Computed values

According to DFT (r2SCAN), strontium cobalt nitride (Sr₃Co₃N₅) (space group P1̄, no. 2) has a largest spin moment within a sphere of 2.11 μB.

According to DFT (r2SCAN), intermetallic Nb₂Mn₃Pt (space group P6₃/mmc, no. 194) has a largest spin moment within a sphere of 3.22 μB.